compound & symmetry & case & method & remark & result \\
\hline
unfunctionalized Cu2O(111) & - & ordered monolayer of the phosphonic acid C10H6F17O3P (R-PO(OH)2 → RPO3H* + H*, R = 1H,1H,2H,2H-perfluorodecyl, H* on a surface anion), 1.61 molecules per nm², 1 per cell & BEEF-vdW on rev-vdW-DF2 geometries & not checked against measurements; a non-stoichiometric surface may be more stable; protons moved, so the layer isn't quite the equation's product; includes a rearrangement of the surface & SAM formation energy per molecule vs the unfunctionalized surface and gas-phase precursor (negative if exothermic) -2.49 eV \\
H-covered Si(001)-2×1 & - & band of the rock of SiH2 bonded to two Si (mixed with the rock of GeH2 bonded to two Si; one mode per cell) at the reacting site before the step H* + H* → H2(g) (with both atoms from the first of two neighbouring top atoms that aren't dimerised (SiH-H and GeH-H); each site atom also has an outer H), 2.4 nm² cell & r²SCAN+rVV10 & less sure, as it couples to atoms that were held & wave number (harmonic) 412 cm^-1; harmonic vibrational frequency upon H-to-D isotopic substitution 312 cm^-1 \\
capacitor at V = 0 (film: wurtzite GaN (0001), both electrodes: TiN (111) with Ti termination) & - & 8 cation planes thick, rock-salt TiN strained to fit the film, abrupt single-domain model & PBEsol in Quantum ESPRESSO on r²SCAN+rVV10 geometries & the same calculation in HSE06 missed its lab check; the electrode is strained by up to 6.6%; carriers spilled into the film in r2SCAN+rVV10, so barriers and fields reflect a pinned band edge, not the interface; in GaN, electron barriers came out too high and hole barriers too low & electron SBH at the interface on the tail side of the polarization vector -0.10 eV; electron barrier height for polarization directed toward the interface 0.46 eV; depth of the valence-band maximum below the electrode Fermi level (P away from the interface) 2.02 eV; hole Schottky barrier height with polarization pointing toward the interface 1.46 eV \\
bare Cu(111) & - & reaction thiophene → C4H4S* (with its ring open), 0.88 nm² cell, gas at 10 Pa & transition-state theory on optB88-vdW//r²SCAN+rVV10 & r2SCAN+rVV10 missed its lab check on sticking probabilities; the product can fall back, so it assumes a further step that takes 1 s & base-10 logarithm of the per-site net rate in s⁻¹ at 150 °C, assuming no competing reactions -10.5; base-10 logarithm of the per-site net rate in s⁻¹ at 250 °C, assuming no competing reactions -11.1; base-10 logarithm of the per-site net rate in s⁻¹ at 350 °C, assuming no competing reactions -11.4; base-10 logarithm of the per-site net rate in s⁻¹ at 450 °C, assuming no competing reactions -11.6 \\
non-crystalline In–Ga–Zn oxide with [In]:[Ga]:[Zn] = 1:1:4 & - & O atom (bonded to 1 In, 1 Ga and 1 Zn; 3.37 Å from the defect) at an O vacancy (charge +2; the missing O was bonded to 1 Ga and 3 Zn; nearest metals Zn at 1.8 Å, Zn at 2.3 Å, Zn at 2.3 Å, Ga at 2.3 Å and Ga at 3.2 Å) & LAK on r²SCAN geometries & such values missed their lab check; a learned potential made the glass; includes a lasting rearrangement of the glass & ¹⁷O quadrupole coupling C_Q (eQV_zz/h) -3.17 MHz \\
Mg2Ir5GaB2 & P4/mbm & r2SCAN structure & r²SCAN + spin-orbit coupling & - & resistivity–mean free path product for transport along a, constant-λ approximation 30.0 ×10⁻¹⁶ Ω m²; (ρ₀λ)_c, constant mean free path 11.5 ×10⁻¹⁶ Ω m²; ρλ product (constant mean free path, from the direction-averaged conductivity) 19.5 ×10⁻¹⁶ Ω m² \\
a free-standing (111) film of 5 cation layers cut from polar orthorhombic (Pca21) HfO2 & - & polar axis c, with 1 H2O taken up on each face and 1 × (H⁺ taken off on the positive face and H⁺ added on the negative face) per 45 Å² cell & one-shot HSE06 on r²SCAN+rVV10 orbitals and geometries & not checked against measurements; sensitive to the arrangement of H; the k-mesh can miss a band edge & bulk-based EA of the positively polarized surface 1.55 eV; depth of the bulk conduction band minimum below the vacuum level of the negative polar face 0.90 eV \\
PhSH adsorbed on 4H-SiC(0001), with one OH on each top Si atom & - & coverage 1.02 per nm², intact & r²SCAN+rVV10 & an idealized termination & O-H(surf)···S hydrogen bond length (shortest, H···S) 2.50 Å \\
C segregated to the Σ11 (113)[1-10] symmetric tilt GB in face-centred cubic Rh & - & 1.19 solute atoms per nm² & r²SCAN & this method missed its lab check & minimum segregation energy over all sites, relative to the most stable bulk Rh site (negative if bound) -0.30 eV \\
bond-breaking step that turns adsorbed CH2OH into adsorbed CHOH plus hydrogen adatom on Al/Rh-terminated RhAl(110) & - & - & harmonic transition-state theory on r²SCAN+rVV10//rev-vdW-DF2 & the same calculation in rev-vdW-DF2 missed its lab check on barriers & log10 of the forward rate constant in s⁻¹ at 200 °C 7.3; log10 of the forward rate constant in s⁻¹ at 300 °C 8.3; log10 of the forward rate constant in s⁻¹ at 400 °C 8.9; log10 of the reverse rate coefficient in s⁻¹ per surface site at 300 °C, for unit coverages of the reacting species 7.8 \\
amorphous SiO2 with 4.1 OH per nm² & - & reaction O-H* + MoOCl4 → O-MoOCl3* + HCl, 1.45 nm² cell & r²SCAN+rVV10 & not checked against measurements; one patch of a glass that a learned potential made; the slab has a lower form & reaction energy before product desorption, relative to the separated reactants -0.47 eV; net reaction energy with reactants and products at infinite separation 0.03 eV; ΔEr for non-interacting reactants going to non-interacting products, with the surface annealed -0.50 eV; energy cost of desorbing the volatile by-product 0.50 eV \\
gaseous YI2(OH)⁺ & - & doublet, rearranged, cation of: hydroxodiiodoyttrium & ωB97X-D3(BJ) & - & Hirshfeld charge of the yttrium atom 1.02 e; per-atom I Hirshfeld charge 0.09 e; integrated spin density on the Y atom (Hirshfeld partitioning) 0.01; unpaired spin population on each iodine from Hirshfeld analysis 0.49 \\
gas-phase ion-pair formation e⁻ + V(O)Me3 → VMe3⁺ (rearranged) + O⁻ + e⁻ & - & - & ωB97M-V//ωB97X-D3(BJ) & not checked against measurements; unsure, as CCSD(T) disagrees & thermochemical threshold at 0 K 11.30 eV \\
reaction GeBr3(g) + e⁻ → GeBr2⁺(g) + Br(g) + 2e⁻ & - & - & B2GP-PLYP-D3(BJ)//ωB97X-D3(BJ) & not checked against measurements & thermochemical threshold at 0 K 11.08 eV \\
pair of neutral Li atoms in vacuum & - & lowest electronic state found, the interaction energy over the bare nuclei's repulsion & scalar-relativistic r²SCAN & not checked against measurements & screening function φ(0.25 Å) 0.391; screening function φ(0.3 Å) 0.341; screening function φ(0.35 Å) 0.296; screening function φ(0.4 Å) 0.255; screening function φ(0.45 Å) 0.218; screening function φ(0.5 Å) 0.186 \\
Ta in place of one Sc atom 0.2 Å below the Al/Sc-terminated Al3Sc(111) surface & - & - & rev-vdW-DF2 & - & height of the tantalum atom over the uppermost atoms of the pristine surface -0.47 Å; off-site displacement of Ta 0.23 Å; nearest-neighbor Ta–Al distance 2.69 Å; Bader charge on Ta -0.71 e; maximum displacement of the host atoms 0.07 Å \\
reaction W((CH3)3CN)2(CH3NCH2)(N(CH3)2)* → W((CH3)3CN)2(N(CH3)2)* + CH3NCH2* on Si-terminated tetragonal WSi2(112) & - & - & harmonic transition-state theory on RPBE//rev-vdW-DF2 & the barrier may be too low, as DFT didn't follow the whole path & log10 of the forward rate constant in s⁻¹ at 200 °C 9.6; log10 of the forward rate constant in s⁻¹ at 300 °C 10.3; log10 of the forward rate constant in s⁻¹ at 400 °C 10.7 \\
wurtzite AlN alloyed with In at 16.7% of the cation sites & - & (0001) film at +1% biaxial strain, one quasi-random Al40In8N48 cell, single domain & GGA-PBEsol & not checked against measurements & elastic stiffness C11 325 GPa; elastic stiffness C12 117 GPa; elastic stiffness C13 102 GPa; elastic stiffness C33 313 GPa; elastic stiffness C44 98 GPa \\
ε-Ti2N & P42/mnm & (110) top surface, current along [001], single crystal with fully diffuse surfaces & r²SCAN + a Boltzmann size-effect model & not checked against measurements; its bulk resistivity comes from a calculation that missed its lab check & 295 K resistivity of a square nanowire, 5 nm × 5 nm cross-section 21.9 micro-ohm cm; 295 K resistivity of a square nanowire, 10 nm × 10 nm cross-section 17.2 micro-ohm cm; 295 K resistivity of a square nanowire, 20 nm × 20 nm cross-section 15.0 micro-ohm cm \\
amorphous InGaZnO4 (cooled at 3 K/ps) & - & In atom (bonded to 6 O; 3.96 Å from the defect) at an O vacancy (charge +2; the missing O was bonded to 2 Ga and 2 Zn; nearest metals Ga at 2.1 Å, Zn at 2.2 Å, Zn at 2.3 Å, Ga at 2.3 Å and In at 3.4 Å) & r²SCAN & such values missed their lab check, which had only other elements; a learned potential made the glass; the sign means little, as η is near 1 & indium-115 quadrupolar coupling C_Q 163 MHz; asymmetry parameter η of the electric field gradient tensor 0.97 \\
non-crystalline In–Ga–Zn oxide with [In]:[Ga]:[Zn] = 10:1:1 & - & In atom (neighbours O at 2.13, 2.19, 2.20, 2.23 and 2.26 Å; H at 1.92 Å; nearest metal In at 3.22 Å; 1.92 Å from the defect) at an O vacancy holding one H (charge +1; as H on metal; the missing O was bonded to 2 In, 1 Ga and 1 Zn; nearest metals In at 2.1 Å, Zn at 2.2 Å, In at 2.2 Å, Ga at 2.4 Å and In at 3.6 Å) & LAK on r²SCAN geometries & such values missed their lab check, which had only other elements; a learned potential made the glass & indium-115 quadrupolar coupling C_Q 125 MHz; asymmetry parameter η of the electric field gradient tensor 0.67 \\
AlMe3 adsorbed on Si0.5Ge0.5(100)-(2×1), with one Cl on each dimer atom & - & coverage 0.82 per nm², intact & RPA+rSE@PBEsol//r²SCAN+rVV10 & not checked against measurements; one random arrangement of the alloy; counts from the monomer, though the vapour can be largely dimers; at best metastable, as a reacted form is lower in r2SCAN+rVV10 & energy of adsorption, negative when adsorption is favorable -0.44 eV \\
the reaction SiH2SiH2* → 2 SiH2* on Si-terminated hexagonal MoSi2(10-11) & - & - & r²SCAN+rVV10//rev-vdW-DF2 & not checked against measurements & surface reaction energy ΔE, each adsorbate in its own cell -0.27 eV \\
gas-phase dissociative ionization e⁻ + GeMe2(OMe) → GeMe(OMe) + CH3⁺ + 2 e⁻ & - & - & B2GP-PLYP-D3(BJ)//ωB97X-D3(BJ) & not checked against measurements & thermochemical threshold at 0 K 11.27 eV \\